Simulation summary

SiCl2 adsorbed on Mo(111) by detailed balance with unit sticking on optB88-vdW//rev-vdW-DF2 (remark: the same calculation in rev-vdW-DF2 missed its lab check on binding energies; some starts fell apart, so it may be short-lived) -> log10 of the desorption rate constant in s⁻¹ (200 °C) -18.6, log10 of the desorption rate constant in s⁻¹ (300 °C) -12.4, log10 of the desorption rate constant in s⁻¹ (400 °C) -8.2
CH3NC(CH3)NCH2 adsorbed on Ru(0001) by detailed balance with unit sticking on optB88-vdW//rev-vdW-DF2 (remark: the same calculation in rev-vdW-DF2 missed its lab check on binding energies) -> log10 of the desorption rate constant in s⁻¹ (200 °C) -15.9, log10 of the desorption rate constant in s⁻¹ (300 °C) -9.9, log10 of the desorption rate constant in s⁻¹ (400 °C) -5.7